First-principles data

- baddeleyite-type hafnium(IV) oxide, complex of an aluminum dopant on a hafnium site and a tantalum dopant on a hafnium site (Al_{Hf}–Ta_{Hf}), defect charge of 0: r²SCAN (remark: such values missed their lab check, which had only other elements) initial-state chemical shift of the hafnium 4f binding energy for one atom 3.1 Å from the centre of the defect, referenced to the perfect lattice 0.25 eV, initial-state chemical shift of the hafnium 4f binding energy for one atom 4.3 Å from the centre of the defect, referenced to the perfect lattice -0.13 eV